DFT-r2SCAN gives Cd<sub>2</sub>Pb<sub>2</sub>SeTe<sub>3</sub> in Fmm2, orthorhombic (remark: doubtful) a hole mass (harmonic mean over directions) of 0.557 m_e.
PBEsol+SOC predicts that UBi<sub>2</sub>O<sub>6</sub> in P-3m1, trigonal has a hole mass (harmonic mean over directions) of 1.431 m_e.
EV93 predicts that KGaBr<sub>6</sub> in P1, triclinic (at the lattice parameters of RbGaBr<sub>6</sub>) (remark: doubtful) has a hole mass (harmonic mean over directions) of 3.699 m_e.
DFT-PBEsol predicts that Mg<sub>4</sub>In<sub>2</sub>AsPN<sub>8</sub> in Pm, monoclinic (remark: doubtful) has a hole mass (harmonic mean over directions) of 1.614 m_e.
DFT-PBEsol gives WZ AlAs (uniaxially strained by -1% along [0001]) a hole mass (harmonic mean over directions) of 0.263 m_e, an energy relative to the unstrained cell of 0.974 meV/atom and a uniaxial stress, positive in tension of -1.324 GPa.
DFT-r2SCAN gives Sr2LaNbO6 in C2/m a hole mass (harmonic mean over directions) of 3.195 m_e, a shear modulus (Hill average) of 47.33 GPa, a Young's modulus (Hill average) of 126.9 GPa, a Poisson's ratio (Hill average) of 0.341 and a longitudinal speed of sound in a polycrystal of 5.968 km/s.
LAK gives Th<sub>4</sub>N<sub>2</sub>As<sub>2</sub>SO in C222, orthorhombic a hole mass (harmonic mean over directions) of 0.348 m_e.
r2SCAN-L gives ZnCdTe<sub>2</sub> in P-4m2, tetragonal (ε = +3% along [110], all other strain components zero) a hole mass (harmonic mean over directions) of 0.223 m_e.